## CoPdGeSi (P21)
MACE-MPA-0 (machine-learned potential) results
Hill-averaged shear modulus G$_{H}$: 45.15 GPa
E$_{VRH}$: 119.6 GPa

## Zr$_{3}$CN$_{2}$ (P2$_{1}$/m, No. 11)
PET-OMat-S (machine-learned potential) results
Hill-averaged shear modulus G$_{H}$: 145.2 GPa
E$_{VRH}$: 359.9 GPa
highest zone-center phonon frequency of the computed cell: 584.9 cm⁻¹
ν$_{H}$: 0.240
longitudinal wave speed c$_{L}$ in a polycrystal: 7.799 km/s
transverse elastic wave velocity in the polycrystal: 4.564 km/s

## In3GaSe4 (P1)
PET-MAD-S 1.6+D3(BJ) (machine-learned potential) results
remark: doubtful: it relaxed to a cell whose proportions differ from the given one's by over 8%
Hill-averaged shear modulus G$_{H}$: 16.91 GPa
E$_{VRH}$: 42.44 GPa
highest zone-center phonon frequency of the computed cell: 244.5 cm⁻¹
ν$_{H}$: 0.255

## ordered Mg$_{0.5}$Cd$_{0.5}$O (P4/mmm, No. 123)
r2SCAN meta-GGA results
Hill-averaged shear modulus G$_{H}$: 75.67 GPa
E$_{VRH}$: 195.4 GPa
ΔE$_{mix}$ vs. Fm$\bar{3}$m CdO and Fm$\bar{3}$m MgO: 166.5 meV/atom
ν$_{H}$: 0.291
longitudinal wave speed c$_{L}$ in a polycrystal: 6.533 km/s
transverse elastic wave velocity in the polycrystal: 3.545 km/s

## Pt$_{6}$NiPdSi$_{8}$ (Pm, No. 6)
MACE-MPA-0 (machine-learned potential) results
Hill-averaged shear modulus G$_{H}$: 67.38 GPa
E$_{VRH}$: 179.7 GPa
highest zone-center phonon frequency of the computed cell: 395.5 cm⁻¹
ΔE$_{mix}$ vs. Pmc21 Pt$_{3}$NiSi$_{4}$ and Pmc21 Pt$_{3}$PdSi$_{4}$: 1.770 meV/atom
ν$_{H}$: 0.334
longitudinal wave speed c$_{L}$ in a polycrystal: 4.964 km/s

## W$_{2}$MoGeSi$_{5}$ (Cm, No. 8)
MACE-MPA-0 (machine-learned potential) results
Hill-averaged shear modulus G$_{H}$: 182.3 GPa
E$_{VRH}$: 445.8 GPa

## monteponite (cadmium monoxide)
DFT-LDA results
Hill-averaged shear modulus G$_{H}$: 65.33 GPa
E$_{VRH}$: 175.2 GPa
single-crystal elastic constant C11: 298.5 GPa
single-crystal elastic constant C12: 126.1 GPa
single-crystal elastic constant C44: 54.20 GPa
ν$_{H}$: 0.341

## ordered GeS$_{0.2}$Te$_{0.8}$ (Cm, No. 8)
PET-OMat-S (machine-learned potential) results
Hill-averaged shear modulus G$_{H}$: 18.35 GPa
E$_{VRH}$: 45.57 GPa
ν$_{H}$: 0.242
longitudinal wave speed c$_{L}$ in a polycrystal: 3.115 km/s
transverse elastic wave velocity in the polycrystal: 1.817 km/s
Debye temperature (elastic): 199.9 K

## Al3BP4 (P-43m)
DFT (PBEsol) results
Hill-averaged shear modulus G$_{H}$: 58.17 GPa
E$_{VRH}$: 146.2 GPa
ΔE$_{mix}$ vs. F$\bar{4}$3m BP and F$\bar{4}$3m AlP: 159.3 meV/atom
ν$_{H}$: 0.256
theoretical Vickers hardness (H$_{v}$, empirical model): 8.784 GPa
longitudinal wave speed c$_{L}$ in a polycrystal: 8.445 km/s

## Cd4Te3S (P-43m)
DFT (PBE) results
Hill-averaged shear modulus G$_{H}$: 13.57 GPa
E$_{VRH}$: 36.47 GPa
ΔE$_{mix}$ vs. F$\bar{4}$3m CdTe and F$\bar{4}$3m CdS: 26.12 meV/atom
ν$_{H}$: 0.344
longitudinal wave speed c$_{L}$ in a polycrystal: 3.260 km/s
transverse elastic wave velocity in the polycrystal: 1.591 km/s

## ordered Ga$_{1.5}$Al$_{0.5}$O$_{3}$ (R3, No. 146)
SevenNet-0 (machine-learned potential) results
Hill-averaged shear modulus G$_{H}$: 85.36 GPa
E$_{VRH}$: 225.0 GPa
single-crystal elastic constant C11: 355.2 GPa
single-crystal elastic constant C12: 167.2 GPa
single-crystal elastic constant C13: 120.8 GPa
single-crystal elastic constant C33: 333.1 GPa

## Ca$_{6}$Ag$_{6}$SbAsP$_{4}$ (P$\bar{6}$, No. 174)
PET-MAD-S 1.6 (machine-learned potential) results
Hill-averaged shear modulus G$_{H}$: 38.73 GPa
E$_{VRH}$: 96.82 GPa
highest zone-center phonon frequency of the computed cell: 261.1 cm⁻¹
ΔE$_{mix}$ vs. P$\bar{6}$2m Ca$_{3}$Ag$_{3}$AsP$_{2}$ and P$\bar{6}$2m Ca$_{3}$Ag$_{3}$SbP$_{2}$: 3.841 meV/atom
ν$_{H}$: 0.250
longitudinal wave speed c$_{L}$ in a polycrystal: 4.678 km/s

## Cs$_{2}$SnBrCl$_{5}$ (I4mm, No. 107)
PET-OMat-S (machine-learned potential) results
Hill-averaged shear modulus G$_{H}$: 4.26 GPa
E$_{VRH}$: 10.88 GPa
highest zone-center phonon frequency of the computed cell: 278.7 cm⁻¹
ΔE$_{mix}$ vs. Fm$\bar{3}$m Cs$_{2}$SnCl$_{6}$ and Fm$\bar{3}$m Cs$_{2}$SnBr$_{6}$: 1.795 meV/atom
ν$_{H}$: 0.278
longitudinal wave speed c$_{L}$ in a polycrystal: 2.038 km/s

## KAgIn$_{2}$Se$_{4}$ (I$\bar{4}$, No. 82)
DFT (PBE) results
Hill-averaged shear modulus G$_{H}$: 5.35 GPa
E$_{VRH}$: 15.12 GPa
highest zone-center phonon frequency of the computed cell: 200.3 cm⁻¹
ν$_{H}$: 0.412
longitudinal wave speed c$_{L}$ in a polycrystal: 2.835 km/s
transverse elastic wave velocity in the polycrystal: 1.095 km/s

## In4Sb3As (P-43m)
DFT (PBE) results
remark: doubtful
Hill-averaged shear modulus G$_{H}$: 13.50 GPa
E$_{VRH}$: 36.31 GPa
single-crystal elastic constant C11: 52.65 GPa
single-crystal elastic constant C12: 31.97 GPa
single-crystal elastic constant C44: 16.15 GPa
ν$_{H}$: 0.344

## zirconium trisulphide (ZrS$_{3}$) (P2$_{1}$/m, No. 11)
PBE+D3(BJ) results
Hill-averaged shear modulus G$_{H}$: 25.85 GPa
E$_{VRH}$: 64.68 GPa
ν$_{H}$: 0.251